Calculated properties

Calculations on the (10-11) surface of V7Co6 (R-3m) (11.9 Å film) with r2SCAN+rVV10 yield a specific surface energy of 3.6 J/m².
Calculations on a (110)-oriented surface of ordered InAs₀.₅Sb₀.₅ (Pmc2₁) (11.6 Å slab) with HSE06 (remark: doubtful: it includes the strain energy of another functional's geometry) yield a specific surface energy of 0.4 J/m².
Calculations on the (110) surface of K2YO6I (Fm-3m) (11.6 Å film) with r2SCAN yield a specific surface energy of 1.3 J/m².
Calculations on the (101) surface of Ba2La4Sb3O2 (I4/mmm) (4.8 Å film) with BEEF-vdW (remark: doubtful: it includes the strain energy of another functional's geometry) yield a specific surface energy of 0.6 J/m².
Calculations on a (010)-oriented surface of Mg₂O₄Zr (C2/m) (5.0 Å slab) with PBEsol yield a specific surface energy of 1.7 J/m².
Calculations on a (100)-oriented surface of N₃V₄ (I4/mmm) (8.1 Å slab) with PBEsol yield a specific surface energy of 1.5 J/m².
With HISS, we obtain for the (10-10) surface of WNi2 (P6/mmm) (14.0 Å film) (remark: doubtful: it includes the strain energy of another functional's geometry) a specific surface energy of 2.8 J/m².
With HSE06, we obtain for a (010)-oriented surface of BiSc₅Se₄ (Immm) (8.3 Å slab) (remark: doubtful: it includes the strain energy of another functional's geometry) a specific surface energy of 0.4 J/m².
With r2SCAN+D3(BJ)-ATM, we obtain for a (010)-oriented surface of BiO₈SbSc₂ (Cmmm) (6.9 Å slab) a specific surface energy of 0.8 J/m².
Calculations on a (010)-oriented surface of Cl₂K (C2/m) (8.6 Å slab) with PET-OMat-S (machine-learned potential) yield a specific surface energy of 0.2 J/m².
Calculations on the (110) surface of Rh4CoNi4 (I4/mmm) (10.8 Å film) with PBEsol (remark: doubtful) yield a specific surface energy of 2.3 J/m².
With PBEsol, we obtain for a (010)-oriented surface of AgGaTe₃Zn (Cm) (6.5 Å slab) a specific surface energy of 0.3 J/m².
With MACE-MPA-0 (machine-learned potential), we obtain for a (112̄0)-oriented surface of AlCoRh₂ (P3m1) (8.0 Å slab) a specific surface energy of 1.8 J/m².
Calculations on a (100)-oriented surface of Al₃Ta₂ (Fdd2) (9.1 Å slab) with PET-OMAD-S (machine-learned potential) yield a specific surface energy of 2.0 J/m².
With r2SCAN, we obtain for a (110)-oriented surface of ordered Hf₀.₅Zr₂.₅In₂ (P4/mmm) (8.8 Å slab) a specific surface energy of 1.5 J/m².
Calculations on the (110) surface of NiCuTe (F-43m) (4.1 Å film) with HSE06 (remark: doubtful: it includes the strain energy of another functional's geometry) yield a specific surface energy of 0.8 J/m².